With DFT (r2SCAN), we obtain for BaSrPdAg (Amm2) a cell volume per atom of 31.3 Å^3/atom.
Calculations on P2Se (P21/m) (+1.5% biaxial strain in the (001) plane) with rVV10 yield a cell volume per atom of 22.9 Å^3/atom.
Calculations on B20 ruthenium monosilicide with WC yield a cell volume per atom of 13.0 Å^3/atom.
With DFT-PBEsol, we obtain for Al4P3As (P-4m2) (+2% biaxial strain in the (001) plane) a cell volume per atom of 21.4 Å^3/atom.
Calculations on Rb1 Rh1 Se2 (R-3m, #166) with DFT-PBEsol yield a cell volume per atom of 23.4 Å^3/atom.
Calculations on As2 B1 In2 N1 (Cm, #8) with DFT (r2SCAN) yield a cell volume per atom of 18.6 Å^3/atom.
Calculations on Fe1 Ni1 Pt1 (I4mm, #107) (+2.4% biaxial strain in the (110) plane) with MS1 yield a cell volume per atom of 12.7 Å^3/atom.
With DFT (r2SCAN), we obtain for TiW2RuN4 (P-3m1) a cell volume per atom of 10.0 Å^3/atom.
With DFT (r2SCAN), we obtain for As1 Sn1 Sr4 (Cmcm, #63) a cell volume per atom of 35.8 Å^3/atom.
Calculations on C2 In2 La1 N1 (P-3m1, #164) with hybrid DFT (HSE06) yield a cell volume per atom of 15.1 Å^3/atom.
Calculations on Mg1 O4 Zn3 (Amm2, #38) with SevenNet-0 (machine-learned potential) yield a cell volume per atom of 12.9 Å^3/atom.
Calculations on Ca6 Se5 (C2/m, #12) with DFT-PBEsol yield a cell volume per atom of 27.1 Å^3/atom.